First-principles data

normal-density SiO2 continuous random network generated by bond switching, one CH4 molecule, bottleneck of one cell, ring = 7 Si + 7 O, d(bottleneck center–nearest atom) = 2.22 Å in the unperturbed host, guest–host d_min = 2.11 Å for H···O
functional: r²SCAN on r²SCAN+rVV10 geometries
remark: not checked against measurements; the glass is a bond-switching model
ETS − E_gas for permeation (TS: highest point of the easiest path through the glass, gas: free-gas reference state): 1.99 eV
diffusion barrier (highest point on the lowest-barrier path through the glass, relative to the lowest-energy site): 2.08 eV